SOGGA gives Al$_{2}$CoPt$_{3}$Pd$_{3}$ (space group Cm) (remark: doubtful: it includes the strain energy of another functional's geometry) a formation energy referenced to the Fmmm phases of Pd$_{6}$CoAl$_{2}$ and Pt$_{6}$CoAl$_{2}$ of -4.976 meV/atom.